HSE06 gives V₃NiN in No. 221 (remark: doubtful: a missing or small moment may come from starting with too little spin, or none) a ΔEf of -0.56 eV atom⁻¹.
r2SCAN gives La2MoO6 in I-42m (at 3 GPa) a change in cell volume of -2.601 %.
r2SCAN+rVV10 gives CaPbSn2O6 in P4/mmm (remark: doubtful: it includes the strain energy of another functional's geometry) a ΔEf of -2.05 eV atom⁻¹.
PBEsol gives Nb2SB in P63/mmc (on the lattice of Nb2SC) a density of states within about 0.2 eV of the Fermi energy of 0.359 states/eV per atom.
WC gives Sr4Al5Ga in Amm2 a density of states within about 0.2 eV of the Fermi energy of 0.614 states/eV per atom.
r2SCAN gives BaPdCuGa in No. 160 (remark: doubtful) an average Fermi velocity of 5.037 10⁵ m/s.
MS2 gives Cr8Al in I4/mmm a density of states within about 0.2 eV of the Fermi energy of 0.672 states/eV per atom.
PET-MAD-S 1.6 (machine-learned potential) predicts that Au₈Ge in No. 139 has a ΔEf of 0.07 eV atom⁻¹.
SevenNet-0 (machine-learned potential) predicts that RuIrAg₃Al₅ in No. 8 has a frequency of the lowest Γ-point optical mode (negative values denote imaginary frequencies) of -33.44 cm^-1.
r2SCAN gives LiMgBN2 in I-4m2 an effective mass of electrons of 0.48 m_e.
PBEsol gives WNiCoCu in No. 216 (remark: doubtful) a density of states within about 0.2 eV of the Fermi energy of 0.987 states/eV per atom and a largest on-site spin moment of 0.655 μ_B.
PET-OMat-S (machine-learned potential) predicts that Co₅Si₆ in No. 71 has a ΔEf of -0.41 eV atom⁻¹.